Computed values

Compound, Symmetry, Case, Method, Remark, Surface formation energy [J m⁻²]
SrAgTaS4, P21/m, "(100) surface, 11.8 Å film", r²SCAN+D3(BJ)-ATM+SOC, -, 0.64
Y5Ru4Ni, P4/mmm, "(110) surface, 4.8 Å film", r²SCAN+rVV10, -, 1.57
Pd4Te, P-421c, "(110) facet, 7.6-Å-thick slab", hybrid DFT (HSE06), doubtful: it includes the strain energy of another functional's geometry, 1.16
tribarium tungstate (Ba3WO6), C2/m, "(010) facet, 12.1-Å-thick slab", DFT (r2SCAN), -, 0.69
Hf3Fe2Si4, C2/m, "(010) facet, 3.9-Å-thick slab", DFT-PBEsol, -, 2.28
NiMoB2, P21/m, "(110) facet, 11.6-Å-thick slab", DFT-PBEsol, -, 2.99
TaMn, Pm-3m, "(110) surface, 8.6 Å film", DFT (LDA), doubtful: it includes the strain energy of another functional's geometry, 3.48
Al2NiRu2, I4mm, "(110) facet, 4.2-Å-thick slab", DFT-PBEsol, -, 2.28